## an isolated pair of neutral He and O atoms, lowest electronic state found, classical scattering by the repulsive part of the potential, by centre-of-mass energy
scalar-relativistic PBE0 results
remark: not checked against measurements
momentum-transfer cross section at 100 eV: 0.545 Å²
momentum-transfer cross section at 300 eV: 0.258 Å²
momentum-transfer cross section at 1000 eV: 0.0831 Å²
momentum-transfer cross section at 3000 eV: 0.0214 Å²

## gas-phase ligand exchange Pt(CH3)2(cod) + AlCl3 → Pt(CH3)(cod)Cl + Al(CH3)Cl2, cod: 1,5-cyclooctadiene
ωB97M-V//ωB97X-D3(BJ) results
remark: not checked against measurements; the saddle lies below the separated products; part of the path wasn't followed, so the barrier may be higher
relative enthalpy ΔH of the singlet TS at 298 K (separated reactants as zero): -67.0 kJ/mol

## gaseous Se(SH)2, name: bis(sulfanyl)selenium
ωB97X-D3(BJ) results
zero-point energy correction: 0.549 eV
lowest harmonic vibrational frequency: 170 cm^-1
maximum harmonic wavenumber ν̃_max: 2737 cm^-1

## an O vacancy in amorphous In-Zn oxide (In:Zn = 1:1), 162-atom sample no. 7, Fermi level at the conduction band minimum, against ½O2
DFT (r2SCAN) results
remark: a learned potential made the glass; not checked against measurements; corrected for the glass's own relaxation
combined formation (lowest) and long-range migration energy, E$_{f}$ + E$_{b}$, in the +2 charge state: 2.62 eV

## the reaction Mo(HI)(NH)* → Mo(NH)* + HI* on Mo/N-terminated β-Mo2N(001)
harmonic transition-state theory on optB88-vdW//rev-vdW-DF2 results
remark: the same calculation in rev-vdW-DF2 missed its lab check on barriers; the program warned about an electronic state
log10 of the reverse rate coefficient in s⁻¹ per surface site at 300 °C, for unit coverages of the reacting species: 10.7

## polar Pca2₁ Hf$_{0.5}$Zr$_{0.5}$O$_{2}$ containing Y on 6.25% of cation sites together with compensating O-site vacancies on 1.56% of O sites, (111) thin film under 0% epitaxial strain, equal biaxial, one Hf$_{15}$Zr$_{15}$Y$_{2}$O$_{63}$ SQS supercell, single-domain, Cartesian 1 along the longest lattice vector of the polar cell, 3 along +P with fluorite as the zero of polarization
DFT (r2SCAN) results
remark: not checked against measurements
stiffness matrix element C44: 85 GPa
stiffness matrix element C55: 77 GPa
stiffness matrix element C66: 114 GPa

## Mn at the Σ11 (113)[1-10] symmetric tilt grain boundary in bcc Mo, substitutional at the most compressed Mo site, one solute per 0.99 nm²
DFT (r2SCAN) results
remark: this method missed its lab check
solute binding energy relative to a substitutional site in bulk Mo, negative if bound: -0.69 eV

## cubic indium oxide, interstitial N atom ($\mathrm{N_{i}}$), charge +1, spin 1, about C1 symmetry, nucleus: N with 1 O at 1.25 Å and 3 In at 2.25 to 2.42 Å, part of the defect and with the most spin
hybrid DFT (HSE06) results
¹⁴N A-tensor eigenvalue of smallest magnitude: -15.1 MHz
intermediate-magnitude principal value of the ¹⁴N hyperfine tensor: 31.8 MHz
¹⁴N HFC tensor principal value of greatest magnitude: 35.5 MHz
part of the ¹⁴N hyperfine constant a$_{iso}$ due to core-electron spin polarization: -31.1 MHz